With HSE06, we obtain for a sheet of MnTeMoO6 (P21212) (2 layers) (remark: not the ground state) a theoretical band gap E_g of 2.9 eV.
With HSE06, we obtain for a slab model of the (11-20) surface of MgYPt4Al2 (film thickness ~9 Å, plane indexed on the ordered lattice, Cd replacing the outermost Mg atoms) a theoretical band gap E_g of 0.0 eV.
With HSE06, we obtain for KRuPb2O6 (P21/c, No. 14) a theoretical band gap E_g of 0.0 eV.
Calculations on ordered Ba0.75Sr0.25 (C2/m, No. 12) with HSE06 yield a theoretical band gap E_g of 0.0 eV.
With HSE06, we obtain for BaCoS2O8 (C2/m, No. 12) a theoretical band gap E_g of 4.6 eV.
Calculations on MgAg2SnTeSe3 (Cm, No. 8) with r2SCAN yield a theoretical band gap E_g of 0.3 eV.
With HSEsol, we obtain for UReB4 (Cmmm, No. 65) a theoretical band gap E_g of 0.0 eV.
Calculations on a (11-20) slab of TiTaCN (R3m, No. 160) (thickness t = 6.1 Å) with HSE06 yield a theoretical band gap E_g of 0.0 eV.
With LDA, we obtain for Ti3Pt3Ge2Si (P-62m, No. 189) a theoretical band gap E_g of 0.0 eV.
With r²SCAN+D3(BJ), we obtain for a 2D sheet of ordered W0.4Mo0.6Se2 (Cm, No. 8) (1-layer-thick film) a theoretical band gap E_g of 1.6 eV. Experimentally, bulk W0.4Mo0.6Se2 (alloy, P63/mmc) has a smallest direct gap of 1.55 eV (single crystal, 300 K, A exciton transition energy, exciton binding not added, piezoreflectance).
With BEEF-vdW, we obtain for Ti4Ir2Co (R-3m, No. 166) a theoretical band gap E_g of 0.0 eV.
Calculations on a (001) slab of La2Pd2Au3 (C2/m, No. 12) (thickness t = 13.4 Å) with LDA yield a theoretical band gap E_g of 0.0 eV.
With HSE06, we obtain for Y2O2Cl5 (Cmmm, No. 65) a theoretical band gap E_g of 0.0 eV.
With PBEsol+DMFT, we obtain for Ta2NbW3 (Cmmm) a theoretical band gap E_g of 0.0 eV.
With MS1, we obtain for a (100) slab of KAg2SbSe4 (I-42m, No. 121) (thickness t = 17.5 Å) (remark: doubtful: the cells may differ in a second way, such as a distortion that only some of them made, so their differences needn't come from the stated change) a theoretical band gap E_g of 0.7 eV.
With HSE06, we obtain for the (100) surface of CaCoNiGe2 (I-4m2) (5.9 Å film) a theoretical band gap E_g of 0.0 eV.